Calculated properties

DFT-r2SCAN gives Ga2GeLa2 (Cmcm, orthorhombic) an average La Bader charge of 1.35 e, an average Ga Bader charge of -0.67 e and an average Ge Bader charge of -1.36 e.